First-principles data

- pristine Si(100) in the p(2×2) buckled-dimer reconstruction after an uptake of 10.2 Cl atoms nm⁻², recoil ejection of SiCl3 from the surface, COM kick to SiCl3 along the outward normal, E_recoil = 3.347 eV, 1 Si-Si bond to slab, group's Si at depth 1.03 Å from topmost atom, A_cell = 1.18 nm², T = 0 K, one run: r2SCAN molecular dynamics SiCl3 height at 23.68 fs relative to its initial position 0.5 Å, SiCl3 height at 55.48 fs relative to its initial position 1.06 Å, SiCl3 height at 91.25 fs relative to its initial position 1.52 Å, SiCl3 height at 158.82 fs relative to its initial position 2.02 Å
- HCl-modified H:Si0.5Ge0.5(100)-(2×1) (3.3 added HCl/nm², originally one H per dimer atom), recoil ejection of SiCl3 from the surface, 4.139 eV center-of-mass recoil of SiCl3 along the outward normal, with its Si atom 1.19 Å below the highest atom and 1 Si-Ge bond to the substrate, cell area 1.22 nm², T = 0 K, one trajectory: r2SCAN molecular dynamics SiCl3 height at 22.79 fs relative to its initial position 0.54 Å, SiCl3 height at 46.99 fs relative to its initial position 1.04 Å, SiCl3 height at 75.59 fs relative to its initial position 1.52 Å, SiCl3 height at 112.99 fs relative to its initial position 2.01 Å, SiCl3 height at 170.19 fs relative to its initial position 2.51 Å